Simulation summary

hybrid DFT (HSE06) gives K<sub>2</sub>PuCl<sub>6</sub> (space group P-3m1, No. 164) a computed E<sub>gap</sub> of 2.8 eV.
DFT (LDA) predicts that FeMn (space group Pm-3m) has a computed E<sub>gap</sub> of 0.0 eV.
DFT (PBEsol) gives RbKMnF<sub>6</sub> (space group F-43m, No. 216) (up-up-down-down spin configuration) a computed E<sub>gap</sub> of 2.5 eV.
DFT (PBEsol) predicts that KBa<sub>2</sub>BiO<sub>5</sub> (space group Immm, No. 71) (-1.5% isotropic strain within the (010) plane) has a computed E<sub>gap</sub> of 1.7 eV.